Simulation summary

[r2SCAN+rVV10] Si(111), with one H on each top Si atom, etch step (*Si)GeH2F + HF(g) + H2O(g) → *SiH + GeH2F2(g) + H2O(g) (HF breaking the last Ge-Si back bond, with H2O as the proton's relay), 1.15 nm² cell: equilibrium length of the product's new Si-H bond = 1.50 Å